First-principles data

Q: What does r²SCAN+rVV10//rev-vdW-DF2 give for H2 adsorbed on Al/Rh-terminated RhAl(110) precovered with 8.9 CH3 per nm² (1.01 nm² cell) (remark: a rough estimate, and no saddle)?
A: The energy cost of forcing the molecule through the layer, with respect to the gas is 0.28 eV.